Simulation summary

formula; symmetry; theory; mass per unit volume [g/cm³]; energy above the convex hull of competing phases [meV per atom]; E_coh [eV/atom]; N(EF) [per eV per atom]
cubic Cd4K3Pt4; I-43m; r2SCAN; 7.55; 193; 2.82; 0.24
orthorhombic NiO4Os; Cmmm; r2SCAN; 8.51; -36; 5.19; 0.29